First-principles data

crystal & symmetry & functional & density of states within about 0.2 eV of the Fermi level [states/eV per atom] & shear modulus (Hill average) [GPa] & Young's modulus (Hill average) [GPa] & elastic constant C11 [GPa] & elastic constant C12 [GPa] & elastic constant C13 [GPa] \\
\hline
ZrCuGa2 & No. 129 & hybrid DFT (HSE06) & 0.348 & 66.91 & 166.2 & 200.0 & 74.25 & 63.85 \\